First-principles data

1. Al5Mn2Mo (No. 139), [100] axis strained by -4.5%, remaining dimensions unchanged: HSE06 hybrid DFT N(E) within ~0.2 eV of EF 0.297 states/eV per atom, spin polarization around the Fermi energy -10.34 %, largest atomic spin magnetic moment 3.558 μB
2. alpha-B2O3 (No. 152), uniaxial [0001] strain of +1.5%: HSE06@PBE calculated band gap Eg 8.50 eV; vs experiment: unstrained B2O3 (α, hexagonal, P3121): band gap = 9.0 eV
3. C3Te2 (No. 64), P = 8 GPa: optPBE-vdW cell volume per atom 16.3 A^3/atom
4. D0a Pt3Nb: HSE06 hybrid DFT N(E) within ~0.2 eV of EF 0.388 states/eV per atom
5. K4HF3 (No. 221): HSE06 hybrid DFT ΔEf -2.15 eV per atom
6. CsRbPtH4 (I-4m2), +2% uniaxial strain along [100]: MVS calculated Eg^dir 3.161 eV
7. NbY3O7 (No. 63), biaxially strained by +1.6% in the (001) plane: evGW0@r²SCAN calculated band gap Eg 5.04 eV
8. Ba5SrTi4O14 (Amm2), -0.5% uniaxial strain along [001]: rigid-ion Morse (force field) cell volume per atom 14.1 A^3/atom
9. CaZnO2 (Pmmn), -1.2% biaxial strain in the (001) plane: PET-OMAD-S (machine-learned potential) ΔE vs. the undeformed cell 2.924 meV per atom, average in-plane stress (tensile positive) -3.440 GPa
10. Mn2N (No. 60), ferromagnetic order: optPBE-vdW N(E) within ~0.4 eV of EF 0.837 states/eV per atom, spin polarization around the Fermi energy 5.07 %, largest atomic spin magnetic moment 2.026 μB; vs experiment: Mn2N (orthorhombic, Pbcn): ordered moment = 1.6 μB (for Mn, 120 K)
11. Sn3Nb2S10 (No. 12): r2SCAN meta-GGA (remark: doubtful: it includes the strain energy of another functional's geometry) ΔEf -0.74 eV per atom
12. Pb2AgPdCa (No. 119): WC ΔEf -0.23 eV per atom
13. CoTiC2 (No. 129): DFT (PBEsol) cell volume per atom 9.1 A^3/atom
14. Sc2GeO4 (No. 227), P = 8 GPa: LAK calculated Eg^dir 2.793 eV
15. Sr6CSeCl6 (P4/mmm): SevenNet-0 (machine-learned potential) Voigt–Reuss–Hill shear modulus 18.01 GPa, polycrystalline Young's modulus (Hill) 46.53 GPa, elastic stiffness c11 85.52 GPa, elastic stiffness c12 13.23 GPa, elastic stiffness c13 13.03 GPa, elastic stiffness c33 85.49 GPa
16. BiIn2S (No. 166): r²SCAN+D4 cell volume per atom 26.2 A^3/atom
17. BiLaKCsS4 (No. 10), lattice fixed to that of CsKLaBiSe4: r²SCAN+D3(BJ) (remark: doubtful) average electron effective mass 0.40 m_e
18. Mn2CAs2O2 (C2/m): mTASK N(E) within ~0.4 eV of EF 0.214 states/eV per atom, largest atomic spin magnetic moment 4.504 μB
19. ZnMgCa2N (No. 123): DFT-LDA B0 68 GPa
20. AlSiSb (No. 156), biaxially strained by -3% in the (11-20) plane: DFT (PBEsol) cell volume per atom 25.2 A^3/atom
21. CoRu2Nb (No. 25): DFT-LDA N(E) within ~0.2 eV of EF 1.126 states/eV per atom
22. Ag4FeSc5 (No. 123): HSE06 hybrid DFT cell volume per atom 19.1 A^3/atom
23. BiOF (No. 166): DFT (PBEsol) (remark: doubtful) directional harmonic mean hole mass ⟨1/mh*⟩⁻¹ 1.621 m_e
24. WNi4Al3 (I4/mmm), -2% uniaxial strain along [001]: HSE06 hybrid DFT N(E) within ~0.2 eV of EF 0.311 states/eV per atom